First-principles data

TaSiC2 [P3m1], neutral Si-on-Ta antisite defect (Si(Ta)) (site 1 of 3), 36-atom cell / r2SCAN+rVV10 / density of states within about 0.4 eV of the Fermi level: 0.308 states/eV per atom
WSSe [Imm2], 2D slab, 1 layer / LDA / electron affinity: 3.97 eV